Calculations on the aqueous reaction Si(NH2)3(NHSiH3) + H2O2 → SiH3(NH2) + Si(NH2)3(OOH) (undissociated molecules at 1 mol/L in pure water, no explicit solvent) with LC-ωPBE-D3(BJ)/SMD//B3LYP-D4 (remark: checked against only a few measurements) yield a ΔG_rxn at 25 °C of -20.0 kJ mol⁻¹.